{"formula": "Ni3 cluster adsorbed on Si(111) with 1 ML H (H to top Si atom ratio of 1:1)", "case": "minimum-energy geometry found, adsorbate–surface reaction allowed", "xc": "DFT (PBEsol)", "remark": "the same calculation in r2SCAN+rVV10 missed its lab check; it reacts with the surface, and a lower structure may well be missing", "formation energy per atom relative to the bulk metal [eV]": 0.56, "per-atom atomisation energy of the adsorbed cluster into gas-phase atoms, leaving the clean slab [eV]": 4.90}
{"formula": "adsorbed Mo cluster of size n = 4 on an isolated MoS2 monolayer with a 1/16 fraction of S vacancies in its top S plane", "case": "lowest-energy structure found, unreacted with the surface", "xc": "r2SCAN+rVV10", "remark": "this method missed its lab check; rests on an intact structure that is metastable against reacting with the surface", "formation energy per atom relative to the bulk metal [eV]": 2.37, "per-atom atomisation energy of the adsorbed cluster into gas-phase atoms, leaving the clean slab [eV]": 3.61}
{"formula": "Rh_4/m-HfO2(-111) (clean surface)", "case": "lowest-energy structure found, unreacted with the surface", "xc": "r2SCAN+rVV10", "remark": "this method missed its lab check", "formation energy per atom relative to the bulk metal [eV]": 2.06, "per-atom atomisation energy of the adsorbed cluster into gas-phase atoms, leaving the clean slab [eV]": 3.73, "E_frag (2 + 2 atoms, fragments adsorbed) [eV]": 1.53}
{"formula": "Ni_3 cluster on α-cristobalite SiO2(101) functionalized with F at 4.9 per nm²", "case": "lowest-energy structure found, unreacted with the surface", "xc": "DFT (PBEsol)", "remark": "the same calculation in r2SCAN+rVV10 missed its lab check; an atom lies within the surface; rests on an intact structure that is metastable against reacting with the surface", "formation energy per atom relative to the bulk metal [eV]": 2.89, "per-atom atomisation energy of the adsorbed cluster into gas-phase atoms, leaving the clean slab [eV]": 2.57}
{"formula": "clean RuO2(110) surface with an adsorbed Ir_3 cluster", "case": "lowest-energy structure found, unreacted with the surface", "xc": "r2SCAN+rVV10", "remark": "this method missed its lab check; the slab's magnetism may be an artefact", "formation energy per atom relative to the bulk metal [eV]": 2.44, "per-atom atomisation energy of the adsorbed cluster into gas-phase atoms, leaving the clean slab [eV]": 5.13}